ScTi2Al5 (space group #123) | PBEsol | logarithmically averaged phonon energy ħω_log: 23.4 meV | twice the first moment of the Eliashberg function α²F(ω): 239 meV²
Cr2UO6 (space group #162), temperature: 300, grain: 20, mass of: U, mass: 58.7 | Boltzmann equation in r²SCAN+U, with U's mass set to 58.7 | mean relative phonon linewidth at 300 K (BTE, r2SCAN+U, one element's mass changed): 0.56 % | relative coherence contribution to the lattice thermal conductivity at 300 K (BTE, r2SCAN+U, mass of one element modified): 1.10 % | four-phonon scattering fraction for heat-carrying phonons at 300 K (BTE, r2SCAN+U, one element's mass changed): 2.9 % | phonon MFP at 50% κL accumulation at 300 K from the r2SCAN+U BTE with the atomic mass of one element modified: 54.5 nm
BaCu2Ga (space group #166) | r2SCAN | ρ(300 K) for 8 nm × 8 nm wire (r2SCAN, SOC-corrected where applicable): 22.9 uOhm cm | Drude relaxation time at 300 K (r2SCAN, with any spin-orbit correction): 8.1 fs | electrical resistivity due to phonon scattering at 77 K in the Ziman approximation, using r2SCAN with any correction for spin-orbit interaction: 4.78 uOhm cm | plasma frequency (r2SCAN, with any SOC correction): 5.22 eV | phonon-limited TCR at 300 K (r2SCAN, including any SOC correction): 0.343 % per K | electrical resistivity anisotropy ratio (max/min): 9.10
Ba3Ge2As4 (space group #14) | r²SCAN+rVV10 | rigidity modulus: 26 GPa | Young's modulus of elasticity: 64 GPa
Ba3Ge2B6O16 (space group #2) | r2SCAN | density: 4.54 g/cc | ΔE vs. competing phases: -14 meV/atom | energy of cohesion: 6.26 eV atom⁻¹
LiSnP (space group #166) | r²SCAN+rVV10 | density: 4.25 g/cc | ΔE vs. competing phases: 10 meV/atom | energy of cohesion: 3.28 eV atom⁻¹ | Fermi-level density of states: 0.06 per eV per atom
beta-diniobium nitride (space group #162) | r²SCAN+rVV10 | rigidity modulus: 138 GPa | Young's modulus of elasticity: 355 GPa
LaZnPO (space group #129) | PBEsol, with the gap widened to HSE06's | electronic dielectric constant with a scissor shift to the HSE06 band gap: 8.1 | static relative permittivity εr with the bandgap opened to match HSE06: 26.5